Compound, Symmetry, System, Theory, Result
CaF₈Y₂, C2/m, -, r2SCAN+D3(BJ), V/N 15.2 A^3/atom
CdIn₂N₄Si, I4̄2m, under an applied pressure of 5 GPa, evGW@r2SCAN, calculated band gap 1.85 eV
Al₄Pd₂Zn, Cmmm, -, optB88-vdW, calculated band gap 0.00 eV
CrIrSe, Cmcm, on the lattice of CrIrTe, r2SCAN+D3(BJ), lowest Γ-point phonon frequency excluding acoustic modes (imaginary reported as negative) 84.31 1/cm
Ca₂CrO₄, I4/mmm, -, DFT-PBEsol, DOS near EF (about ±0.2 eV) 0.332 states/eV per atom; spin polarisation in the vicinity of the Fermi level 87.21 %; largest on-site spin moment 1.469 Bohr magnetons
HfMoS₃Te, P3m1, under an applied pressure of 1 GPa, rVV10, DOS near EF (about ±0.2 eV) 0.663 states/eV per atom
AgCaF₆Sc, P3, -, DFT-r2SCAN, E_form -3.54 eV atom⁻¹
Cu₃LiTe₄Ti, P4̄3m, (111) in-plane biaxial strain of +3%, DFT-HSE06, V/N 26.3 A^3/atom